Q: What does PBE give for GaAlNAs (P3m1) (remark: doubtful: it includes the strain energy of another functional's geometry)?
A: The energy of formation is -0.28 eV/atom.

Experimentally, bulk Ir (fcc, Fm-3m) has a band gap of 0 eV (a metal, no gap).
Q: What does PBE give for the (0001) surface of hcp Ir (P63/mmc) (15.6 Å film)?
A: The calculated band gap is 0.00 eV.

Task: estimate the SevenNet-0 (machine-learned potential) result for HfTiO<sub>4</sub> (hafnium titanate) (P2/c).
Answer: volume 13.0 Å³/atom

Q: What does PBE give for Sc<sub>3</sub>AlN<sub>4</sub> (C2/m)?
A: The shear modulus (Hill average) is 146.0 GPa, the Young's modulus (Hill average) is 353.9 GPa, the Poisson's ratio (Hill average) is 0.212, the longitudinal speed of sound in a polycrystal is 9.759 km/s, the transverse speed of sound in a polycrystal is 5.899 km/s and the elastic Debye temperature is 878.9 K.

Q: What does r2SCAN give for SnGeSeS (Amm2)?
A: The calculated band gap is 0.16 eV.

Task: estimate the rSCAN result for Ga<sub>Al</sub> (site 4 of 5) in WMoAl<sub>10</sub> (P312) (1 in 30) (remark: doubtful: it includes the strain energy of another functional's geometry).
Answer: substitution energy 0.44 eV

Q: What does vdW-DF-C09 give for Ta<sub>Zr</sub> in Zr<sub>2</sub>TiSnN<sub>4</sub>Cl<sub>4</sub> (Fmm2) (1 in 6) (remark: doubtful: it includes the strain energy of another functional's geometry)?
A: The substitution energy is 1.29 eV.

Q: What does PBEsol give for neutral V<sub>O</sub> (site 6 of 6) in HfZr<sub>3</sub>O<sub>8</sub> (Pmm2) (24-atom cell, from the pure elements)?
A: The defect formation energy is 5.98 eV.